Formula, Symmetry, Case, Theory, Remark, Result
diamond-cubic germanium, "Fd-3m, #227", "Fe_Ge defect, at the measured lattice, charge -2, spin 2, about D2d symmetry, nucleus: Ge with 4 Ge at 2.44 to 2.45 Å, 7.99 Å from the atom with the most spin, mean of 4 alike", HSE06, the isotropic part lacks core polarization, principal ⁷³Ge hyperfine value (smallest in size) -0.70 MHz; principal ⁷³Ge hyperfine value (middle in size) -0.71 MHz; principal ⁷³Ge hyperfine value (largest in size) -0.80 MHz
wurtzite aluminum nitride, -, "Y_Al–Hf_Al complex, minimum-energy configuration at every charge state", DD-r2SCAN, its two charges lie on unlike sites or axes; not checked against measurements, transition level above valence band (0/-1) 5.70 eV; pressure coefficient of the transition level's height above the valence band (0/-1) 4 meV/GPa; pressure coefficient of the transition level's depth below the conduction band (0/-1) 40 meV/GPa
reactant complex of the gas-phase abstraction Ru(dmbd)(CO)3 + F → Ru(CH3C(CH2)C(CH2)CH2)(CO)3 + HF, -, "doublet; dmbd: 2,3-dimethylbutadiene", r2SCAN-D4//ωB97X-D3(BJ), not checked against measurements, enthalpy at 298 K relative to the separated reactants -210.6 kJ/mol
monoclinic zirconium dioxide, "P2₁/c, #14", "Pt_Zr defect, charge -1, spin 1/2, about C1 symmetry, nucleus: Zr with 7 O at 1.99 to 2.32 Å, 3.97 Å from the atom with the most spin", r2SCAN on HSE06 geometries, hardly checked against measurements for such a metal; this charge is never the stable one; the isotropic part lacks core polarization; in a test radical the isotropic part was over 25% off the all-electron value, axial ⁹¹Zr hyperfine coupling b (A∥ = a + 2b) -1.31 MHz